VRh$_{2}$Pt (Ama2), (100) surface plane, 8.6 Å film / MS1 / work function: 5.23 eV
SrRu$_{2}$Ge$_{2}$ (I4/mmm), (101) surface plane, 11.9 Å film / WC / work function: 4.32 eV